DFT results

Q: What does PBEsol give for the (100) surface of Ni4Cu3Al [I4/mmm] (7.2 Å film)?
A: The electronic density of states near the Fermi level (within about 0.2 eV) is 0.789 states/eV per atom.

Task: estimate the BEEF-vdW result for the (10-11) surface of Fe2Co3 [R-3m] (6.4 Å film) (remark: not the ground state).
Answer: electronic density of states near the Fermi level (within about 0.2 eV) 1.005 states/eV per atom, spin polarisation in the vicinity of the Fermi level -71.47 % and largest single-site spin moment (m_max) 2.776 Bohr magnetons

Q: What does PBEsol give for a (001) film of Sc5Si2Te2 (about 11 Å thick (on the ordered crystal's own axes), with Ga for the outermost Sc)?
A: The electronic density of states near the Fermi level (within about 0.2 eV) is 0.756 states/eV per atom.

Task: estimate the PBEsol result for the (100) surface plane of TiCeGe [P4/nmm] (film 10.0 angstroms in thickness).
Answer: electronic density of states near the Fermi level (within about 0.2 eV) 2.483 states/eV per atom, spin polarisation in the vicinity of the Fermi level 46.59 % and largest single-site spin moment (m_max) 0.890 Bohr magnetons

Task: estimate the r²SCAN result for Cr3C2 (trichromium dicarbide) [Cmcm].
Answer: electronic density of states near the Fermi level (within about 0.2 eV) 0.681 states/eV per atom

Task: estimate the r²SCAN result for the (001) surface plane of NiScP [Pnma] (film 14.0 angstroms in thickness).
Answer: electronic density of states near the Fermi level (within about 0.2 eV) 0.453 states/eV per atom

Task: estimate the HSE06 result for the (11-20) surface plane of ZnCuBa2 [R3m] (film 8.9 angstroms in thickness).
Answer: electronic density of states near the Fermi level (within about 0.2 eV) 0.796 states/eV per atom

Task: estimate the HSE03 result for Zn4Cu4Ca [I4/m].
Answer: electronic density of states near the Fermi level (within about 0.2 eV) 0.317 states/eV per atom

Q: What does PBEsol give for the (110) surface of Au5In [P2/m] (5.7 Å film) (remark: doubtful: the cells may differ in a second way, such as a distortion that only some of them made, so their differences needn't come from the stated change)?
A: The electronic density of states near the Fermi level (within about 0.2 eV) is 0.285 states/eV per atom.

Task: estimate the r²SCAN result for the (100) surface plane of FeZr2Si2 [P4/mbm] (film 6.1 angstroms in thickness).
Answer: electronic density of states near the Fermi level (within about 0.2 eV) 0.764 states/eV per atom

Q: What does PBEsol give for the (110) surface plane of GaIrFeHf [F-43m] (film 4.3 angstroms in thickness)?
A: The electronic density of states near the Fermi level (within about 0.2 eV) is 1.050 states/eV per atom, the spin polarisation in the vicinity of the Fermi level is -64.17 % and the largest single-site spin moment (m_max) is 1.681 Bohr magnetons.

Q: What does PBEsol give for the (110) surface plane of In2ZnMg3 [P4/mmm] (film 6.7 angstroms in thickness)?
A: The electronic density of states near the Fermi level (within about 0.2 eV) is 0.414 states/eV per atom.

Q: What does HSE06 give for a (100) film of Ta4N5 (about 14 Å thick, with C for the outermost N)?
A: The electronic density of states near the Fermi level (within about 0.2 eV) is 0.210 states/eV per atom.

Task: estimate the GAM result for MoAs2 (molybdenum diarsenide) [C2/m].
Answer: electronic density of states near the Fermi level (within about 0.2 eV) 0.354 states/eV per atom

Task: estimate the PBEsol result for a (010) film of WPt2 (about 8 Å thick, with Ir for the outermost Pt).
Answer: electronic density of states near the Fermi level (within about 0.2 eV) 1.193 states/eV per atom

Q: What does TASK give for the (100) surface plane of CuBa2N2 [I4/mmm] (film 6.0 angstroms in thickness)?
A: The electronic density of states near the Fermi level (within about 0.2 eV) is 0.506 states/eV per atom.

Q: What does HSE12s give for the (10-10) surface plane of Ni5Pd [P-62m] (film 7.5 angstroms in thickness)?
A: The electronic density of states near the Fermi level (within about 0.2 eV) is 0.258 states/eV per atom, the spin polarisation in the vicinity of the Fermi level is 19.76 % and the largest single-site spin moment (m_max) is 1.041 Bohr magnetons.

Q: What does SG4 give for the (010) surface plane of AlRu2Ce2 [Cmce] (film 9.9 angstroms in thickness)?
A: The electronic density of states near the Fermi level (within about 0.2 eV) is 2.844 states/eV per atom.

Task: estimate the PBEsol result for Al6Cu [I4/mmm].
Answer: electronic density of states near the Fermi level (within about 0.2 eV) 0.362 states/eV per atom

Q: What does HSEsol give for VTeSe4 [C2/m]?
A: The electronic density of states near the Fermi level (within about 0.2 eV) is 0.174 states/eV per atom, the spin polarisation in the vicinity of the Fermi level is 76.55 % and the largest single-site spin moment (m_max) is 1.748 Bohr magnetons.

Task: estimate the PBEsol result for the (110) surface plane of BiSnAu [F-43m] (film 4.8 angstroms in thickness).
Answer: electronic density of states near the Fermi level (within about 0.2 eV) 0.487 states/eV per atom

Task: estimate the PBEsol result for In2CuCa [Cmcm].
Answer: electronic density of states near the Fermi level (within about 0.2 eV) 0.332 states/eV per atom

Q: What does r²SCAN give for the (110) surface plane of La2O [P4/mmm] (film 5.1 angstroms in thickness)?
A: The electronic density of states near the Fermi level (within about 0.2 eV) is 0.815 states/eV per atom.

Task: estimate the HSE12 result for the (11-20) surface plane of In2Au4Sb [R-3m] (film 5.4 angstroms in thickness) (remark: doubtful).
Answer: electronic density of states near the Fermi level (within about 0.2 eV) 0.274 states/eV per atom

Q: What does HISS give for SnGa2ZnSr [Imm2]?
A: The electronic density of states near the Fermi level (within about 0.2 eV) is 0.149 states/eV per atom.

Q: What does PBEsol give for the (10-10) surface plane of AgCa2 [P-62m] (film 21.2 angstroms in thickness) (remark: doubtful)?
A: The electronic density of states near the Fermi level (within about 0.2 eV) is 0.804 states/eV per atom.

Q: What does HSE06 give for the (0001) surface plane of Rh4FeSi2 [R-3m] (film 6.6 angstroms in thickness)?
A: The electronic density of states near the Fermi level (within about 0.2 eV) is 0.412 states/eV per atom, the spin polarisation in the vicinity of the Fermi level is -55.06 % and the largest single-site spin moment (m_max) is 3.641 Bohr magnetons.

Task: estimate the HSE06 result for Cu2PdSc4Mg [R-3m].
Answer: electronic density of states near the Fermi level (within about 0.2 eV) 0.561 states/eV per atom

Q: What does vdW-DF give for the (100) surface of orthorhombic YFeO3 [Pnma] (5.5 Å film)?
A: The electronic density of states near the Fermi level (within about 0.2 eV) is 0.486 states/eV per atom, the spin polarisation in the vicinity of the Fermi level is -61.93 % and the largest single-site spin moment (m_max) is 2.871 Bohr magnetons.

Q: What does LDA give for the (010) surface of La5NiTe2 [Pbam] (12.5 Å film)?
A: The electronic density of states near the Fermi level (within about 0.2 eV) is 1.210 states/eV per atom.

Q: What does LDA give for Pb2CGe [R3m]?
A: The electronic density of states near the Fermi level (within about 0.2 eV) is 0.248 states/eV per atom and the mean Fermi velocity ⟨vF⟩ is 5.554 10⁵ m/s.

Task: estimate the HSEsol result for a (110) film of Sc2CoGa (about 9 Å thick, with Ru for the outermost Ga).
Answer: electronic density of states near the Fermi level (within about 0.2 eV) 0.514 states/eV per atom and spin polarisation in the vicinity of the Fermi level -22.49 %